We ran HISS on Se at the O position in m-HfO₂ (3-fold Hf-coordinated O site, mean distance 2.08 Å, total magnetic moment 0 μB for q = +6 and 1 μB for q = +5, metastable configuration for q = +5) (remark: it has rearranged away from the named sites; one charge is never the lowest (negative U); an unsure charge correction; such values missed their lab check) and found that its vertical emission energy if radiative (electron capture at charge +6) is 2.55 eV and its vertical photoionization energy (electron release from charge +5) is 6.45 eV.

When a pair made of a Ni interstitial defect and substitutional S in diamond cubic Si in Fd3̄m, no. 227 (spin state with total moment 0 μB for defect charge +2 and 1 μB for defect charge +1) is calculated with HSE (remark: such energies were too low in their lab check), the vertical emission energy if radiative (electron capture at charge +2) is 0.58 eV, the vertical photoionization energy (electron release from charge +1) is 0.78 eV, the vertical emission energy if radiative (hole capture at charge +1) is 0.36 eV and the vertical photoionization energy (hole release from charge +2) is 0.56 eV.

We ran DD-r²SCAN on a C interstitial defect in β-Ga₂O₃ (μ_tot(q = +1) = 1 μB, μ_tot(q = 0) = 0 μB, q = +1 in a metastable atomic configuration) (remark: one charge is never the lowest (negative U); the host also self-traps holes; such values missed their lab check) and found that its vertical emission energy if radiative (hole capture at charge 0) is 2.29 eV and its vertical photoionization energy (hole release from charge +1) is 4.99 eV.

We ran r²SCAN on B on Ga's site in wurtzite GaN in P63mc (net spin 1 μB at charge +1 and 0 μB at charge 0) (remark: one charge would lose its carrier to a band; such energies were too low in their lab check) and found that its vertical emission energy if radiative (electron capture at charge +1) is 1.54 eV and its vertical photoionization energy (hole release from charge +1) is 0.83 eV.